DFT-PBEsol gives the band of the bend of OH bonded to Si (mixed with the Si-O stretch of OH bonded to Si; motion of the slab's own bonds; the 2nd highest in wavenumber of 3 such; one mode per cell) at the reacting site before the step Hf-O-H* + ZrCl4 → Hf-O-ZrCl3* + HCl (earlier: HfCl4 binds at O-H and loses Cl as HCl, then H2O replaces the grafted group's Cl with OH, releasing HCl (three times)) on alpha-cristobalite SiO₂ (101) surface carrying 4.9 × 10¹⁴ single silanols/cm² (1.6 nm² cell) (remark: not checked against measurements) an absolute IR intensity A per cell (E-field perpendicular to the surface) of 5.5 km/mol.